Simulation summary

MnS (Fm-3m) by DFT-LDA → cell length a 4.782 Å